Simulation summary

When InAlO3 in R3c is calculated with GGA-PBEsol, the lattice constant a is 5.150 Å, the lattice constant c is 13.34 Å, the density is 6.172 g/cm³, the mean distance to the nearest neighbour is 1.935 Å and the mean distance from In to its 6 nearest neighbours is 2.195 Å.